Computed values

formula	space group	theory	remark	formation energy [eV per atom]
ordered W$_{0.125}$Mo$_{0.875}$N	P$\bar{6}$m2, hexagonal	GGA-PBE	doubtful: it includes the strain energy of another functional's geometry	-0.6